Computed values

Task: estimate the r²SCAN result for RhCuZn3 (Cmcm).
Answer: electronic density of states at the Fermi level N(EF) 0.25 per eV per atom

Q: What does r2SCAN+U give for Ac2CuRuO6 (I4/m)?
A: The electronic density of states at the Fermi level N(EF) is 0.046 per eV per atom.

Task: estimate the r²SCAN result for ScHf3Zr2N6 (No. 12).
Answer: electronic density of states at the Fermi level N(EF) 0.28 per eV per atom

Task: estimate the r2SCAN+U result for SrCa7Mn7TiO22 (No. 8).
Answer: electronic density of states at the Fermi level N(EF) 0.055 per eV per atom

Task: estimate the r²SCAN result for Cu3S2 (No. 113).
Answer: electronic density of states at the Fermi level N(EF) 0.66 per eV per atom

Task: estimate the r²SCAN result for Y2HfAs3 (P-3m1).
Answer: electronic density of states at the Fermi level N(EF) 0.25 per eV per atom

Q: What does r2SCAN+rVV10 give for K3Ce3GeS8 (No. 166)?
A: The electronic density of states at the Fermi level N(EF) is 0.92 per eV per atom.

Task: estimate the r²SCAN result for Ba2AgZn5 (Cmcm).
Answer: electronic density of states at the Fermi level N(EF) 0.55 per eV per atom

Q: What does r²SCAN give for CsCu4Se3 (No. 123)?
A: The electronic density of states at the Fermi level N(EF) is 0.46 per eV per atom.

Q: What does r²SCAN give for Ti3Ni2Si3 (No. 63)?
A: The electronic density of states at the Fermi level N(EF) is 0.54 per eV per atom.

Task: estimate the r²SCAN result for YScInAl (No. 99).
Answer: electronic density of states at the Fermi level N(EF) 0.45 per eV per atom

Q: What does r²SCAN give for SrCaMgAg (No. 216)?
A: The electronic density of states at the Fermi level N(EF) is 0.88 per eV per atom.